- ZrZnIn (space group P6_3/mmc): r2SCAN meta-GGA 450 nm reflectance 43 %, 550 nm reflectance 45 %, 633 nm reflectance 48 %, 650 nm reflectance 49 %
- BaPtAuSn2 (space group P4/nmm): r2SCAN meta-GGA 450 nm reflectance 46 %, 550 nm reflectance 58 %, 633 nm reflectance 65 %, 650 nm reflectance 65 %
- LaRuBN (space group P4/nmm): r2SCAN meta-GGA 450 nm reflectance 42 %, 550 nm reflectance 48 %, 633 nm reflectance 58 %, 650 nm reflectance 59 %
- HfRuPtGa (space group I-4m2): r2SCAN meta-GGA 450 nm reflectance 48 %, 550 nm reflectance 47 %, 633 nm reflectance 50 %, 650 nm reflectance 51 %
- Ba2Nb5O9 (space group P4/mmm): r2SCAN meta-GGA 450 nm reflectance 22 %, 550 nm reflectance 32 %, 633 nm reflectance 34 %, 650 nm reflectance 33 %
- Ca4Rh (space group Pm-3m): r2SCAN meta-GGA 450 nm reflectance 45 %, 550 nm reflectance 61 %, 633 nm reflectance 55 %, 650 nm reflectance 55 %
- Cr2TaO6 (space group P-31m): r2SCAN+U 450 nm reflectance 20 %, 550 nm reflectance 19 %, 633 nm reflectance 18 %, 650 nm reflectance 18 %
- FeCuAl2 (space group P4/mmm): r2SCAN meta-GGA 450 nm reflectance 48 %, 550 nm reflectance 47 %, 633 nm reflectance 58 %, 650 nm reflectance 59 %
- Heusler ScPd2In: r2SCAN meta-GGA 450 nm reflectance 34 %, 550 nm reflectance 31 %, 633 nm reflectance 51 %, 650 nm reflectance 58 %
- Fe3Co5 (space group P4/mmm): r2SCAN meta-GGA 450 nm reflectance 49 %, 550 nm reflectance 50 %, 633 nm reflectance 53 %, 650 nm reflectance 54 %
- Eu3Rh2B2N3 (space group I4/mmm): r2SCAN meta-GGA 450 nm reflectance 38 %, 550 nm reflectance 42 %, 633 nm reflectance 49 %, 650 nm reflectance 49 %
- Ag5Zn2In2 (space group P-1): r2SCAN meta-GGA 450 nm reflectance 78 %, 550 nm reflectance 79 %, 633 nm reflectance 81 %, 650 nm reflectance 81 %
- BaPtAl4 (space group Pmma): r2SCAN meta-GGA 450 nm reflectance 55 %, 550 nm reflectance 52 %, 633 nm reflectance 53 %, 650 nm reflectance 54 %
- MgNiSi (space group I4/mmm): r2SCAN meta-GGA 450 nm reflectance 42 %, 550 nm reflectance 44 %, 633 nm reflectance 50 %, 650 nm reflectance 53 %
- BaSrCa2Rh (space group P4/mmm): r2SCAN meta-GGA 450 nm reflectance 52 %, 550 nm reflectance 47 %, 633 nm reflectance 46 %, 650 nm reflectance 47 %
- Sr4Pd5PtP6 (space group Immm): r2SCAN meta-GGA 450 nm reflectance 37 %, 550 nm reflectance 35 %, 633 nm reflectance 39 %, 650 nm reflectance 40 %
- BaCu4SbAs2 (space group P4/mmm): r2SCAN meta-GGA 450 nm reflectance 27 %, 550 nm reflectance 35 %, 633 nm reflectance 44 %, 650 nm reflectance 46 %
- PdSiP (space group C2/m): r2SCAN meta-GGA 450 nm reflectance 38 %, 550 nm reflectance 41 %, 633 nm reflectance 43 %, 650 nm reflectance 43 %
- LaAg2Zn2 (space group I4/mmm): r2SCAN meta-GGA 450 nm reflectance 64 %, 550 nm reflectance 65 %, 633 nm reflectance 65 %, 650 nm reflectance 67 %
- LaTaB4 (space group P6/mmm): r2SCAN meta-GGA 450 nm reflectance 56 %, 550 nm reflectance 53 %, 633 nm reflectance 54 %, 650 nm reflectance 55 %
- SrPd3Ga9 (space group C2/m): r2SCAN meta-GGA 450 nm reflectance 66 %, 550 nm reflectance 69 %, 633 nm reflectance 69 %, 650 nm reflectance 69 %
- Y2MgPt4Ga3 (space group P-4m2): r2SCAN meta-GGA 450 nm reflectance 37 %, 550 nm reflectance 51 %, 633 nm reflectance 61 %, 650 nm reflectance 62 %
- Ca3Pd2Au (space group Cmmm): r2SCAN meta-GGA 450 nm reflectance 53 %, 550 nm reflectance 66 %, 633 nm reflectance 75 %, 650 nm reflectance 76 %
- PaP2 (protactinium diphosphide) (space group P4/nmm): r2SCAN meta-GGA 450 nm reflectance 56 %, 550 nm reflectance 53 %, 633 nm reflectance 51 %, 650 nm reflectance 50 %